{"compound": "zinc-blende Si0.5Ge0.5", "space_group": "F-43m", "system": "vanadium interstitial, an ordered alloy, charge +2, spin 3/2, about Td symmetry, nucleus: Si with 4 Ge at 2.40 Å, 6.07 Å from the atom with the most spin, mean of 12 alike", "method": "HSE", "Voronoi spin population of the atom [electrons]": 0.003, "PAW-sphere p spin population of the atom [electrons]": 0.001}
{"compound": "monoclinic ZrO2", "space_group": "P21/c", "system": "Cl on O's site next to interstitial O, charge -2, spin 1/2, on the O site with 3 Zr at a mean 2.09 Å, about C1 symmetry, nucleus: Zr with 7 O at 2.05 to 2.28 Å, 5.63 Å from the atom with the most spin", "method": "PBEsol on HSE06 geometries", "Voronoi spin population of the atom [electrons]": 0.008}
{"compound": "cubic Y2O3", "system": "silicon dopant on an yttrium site, charge +2, spin 1/2, on the Y site with 6 O at a mean 2.28 Å, about C1 symmetry, nucleus: Y with 6 O at 2.21 to 2.53 Å, 2.34 Å from the atom with the most spin", "method": "HSE", "Voronoi spin population of the atom [electrons]": -0.006, "Ns↑ − Ns↓ in the atom's PAW sphere [electrons]": -0.001, "PAW-sphere p spin population of the atom [electrons]": -0.005, "Nd↑ − Nd↓ in the atom's PAW sphere [electrons]": -0.007}
{"compound": "o-HfO2", "space_group": "Pca2_1", "system": "vacant oxygen site neighboring an yttrium dopant on a hafnium site, charge 0, spin 1/2, on the O site with 3 Hf at a mean 2.10 Å, about C1 symmetry, nucleus: Y with 7 O at 2.21 to 3.01 Å, part of the defect, 3.79 Å from the atom with the most spin", "method": "DD-PBE0 on HSE06 geometries", "remark": "the electron may be partly the host's own", "Voronoi spin population of the atom [electrons]": 0.204}
{"compound": "cassiterite (SnO2)", "system": "mercury dopant on a tin site, charge -1, spin 1/2, about C2h symmetry, nucleus: Sn with 6 O at 2.03 to 2.08 Å, 3.72 Å from the atom with the most spin, mean of 2 alike", "method": "r2SCAN on HSE06 geometries", "Voronoi spin population of the atom [electrons]": 0.001}
{"compound": "zircon (ZrSiO4)", "system": "nitrogen dopant on an oxygen site neighboring a fluorine dopant on an oxygen site, charge +1, spin 1/2, about Cs symmetry, nucleus: F with 1 Si at 1.66 Å and 2 Zr at 2.34 to 2.61 Å, part of the defect, 2.61 Å from the atom with the most spin", "method": "r2SCAN on HSE06 geometries", "Voronoi spin population of the atom [electrons]": -0.001}
{"compound": "β-Ga2O3", "space_group": "C2/m", "system": "Mg on Ga's site next to Si on Ga's site, charge +1, spin 1/2, on the Ga site with 4 O at a mean 1.84 Å and the Ga site with 6 O at a mean 2.00 Å, about C1 symmetry, nucleus: Mg with 6 O at 2.00 to 2.14 Å, part of the defect, 2.14 Å from the atom with the most spin", "method": "DD-PBE0 on HSE06 geometries", "Voronoi spin population of the atom [electrons]": -0.003}
{"compound": "ordered Hf0.5Zr0.5O2", "space_group": "Pc", "system": "rhodium dopant on a hafnium site, polar orthorhombic phase, Hf and Zr in alternate (001) planes, charge 0, spin 1/2, about C1 symmetry, nucleus: Hf with 7 O at 2.02 to 2.35 Å, 3.44 Å from the atom with the most spin", "method": "HSE", "Voronoi spin population of the atom [electrons]": 0.000, "Nd↑ − Nd↓ in the atom's PAW sphere [electrons]": -0.001}
{"compound": "4H-SiC", "space_group": "P63mc", "system": "Al on Si's site next to Al on Si's site, 4H polytype, charge 0, spin 1, on the quasi-cubic site of Si and the quasi-cubic site of Si, about Cs symmetry, nucleus: Si with 4 C at 1.86 to 1.90 Å, 3.75 Å from the atom with the most spin", "method": "r2SCAN on HSE06 geometries", "remark": "the ground state is unsure; probably depends on the cell's size", "Voronoi spin population of the atom [electrons]": 0.004}
{"compound": "c-Si", "system": "magnesium interstitial, charge +1, spin 1/2, about Td symmetry, nucleus: Si with 4 Si at 2.34 to 2.44 Å and 1 Mg at 2.50 Å, 2.5 Å from the atom with the most spin, mean of 4 alike", "method": "PBEsol on HSE06 geometries", "remark": "probably depends on the cell's size; sensitive to the k-mesh", "Voronoi spin population of the atom [electrons]": 0.015}
{"compound": "3C-GaP", "system": "vacant phosphorus site neighboring a silicon dopant on a gallium site, charge -1, spin 1/2, about C1 symmetry, nucleus: Ga with 3 P at 2.39 to 2.41 Å, with the most spin", "method": "PBEsol on HSE06 geometries", "remark": "a lower, rearranged state exists", "Voronoi spin population of the atom [electrons]": 0.328}
{"compound": "α-Ge", "system": "substitutional iron impurity, at the measured lattice, charge -2, spin 2, about D2d symmetry, nucleus: Fe with 4 Ge at 2.40 Å, part of the defect and with the most spin", "method": "PBEsol on HSE06 geometries", "remark": "another electronic state than HSE06's", "Voronoi spin population of the atom [electrons]": 3.043}
{"compound": "hexagonal La2O3", "space_group": "P-3m1", "system": "Hf on La's site next to interstitial H, charge -1, spin 1/2, about Cs symmetry, nucleus: Hf with 5 O at 2.05 to 2.12 Å and 1 H at 2.10 Å, part of the defect, 4.13 Å from the atom with the most spin", "method": "r2SCAN on HSE06 geometries", "remark": "a lower, rearranged state exists; the cell is far too small for this state", "Voronoi spin population of the atom [electrons]": 0.003}
{"compound": "C", "space_group": "Fd-3m", "system": "Au on C's site, charge -1, spin 1, about C3v symmetry, nucleus: C with 4 C at 1.47 to 1.56 Å, 2.66 Å from the atom with the most spin, mean of 3 alike", "method": "r2SCAN on HSE06 geometries", "Voronoi spin population of the atom [electrons]": -0.008}
{"compound": "w-AlN", "system": "platinum dopant on an aluminum site, charge +1, spin 1, about C3v symmetry, nucleus: Al with 4 N at 1.87 to 1.91 Å, 2.99 Å from the atom with the most spin, mean of 3 alike", "method": "HSE", "Voronoi spin population of the atom [electrons]": 0.001, "Ns↑ − Ns↓ in the atom's PAW sphere [electrons]": -0.001, "PAW-sphere p spin population of the atom [electrons]": -0.002, "Nd↑ − Nd↓ in the atom's PAW sphere [electrons]": 0.001}
{"compound": "alpha-Al2O3", "space_group": "R-3c", "system": "Hf on Al's site next to N on O's site, charge +1, spin 1/2, about C1 symmetry, nucleus: Hf with 5 O at 1.97 to 2.14 Å and 1 N at 2.16 Å, part of the defect, 2.16 Å from the atom with the most spin", "method": "r2SCAN on HSE06 geometries", "Voronoi spin population of the atom [electrons]": 0.013}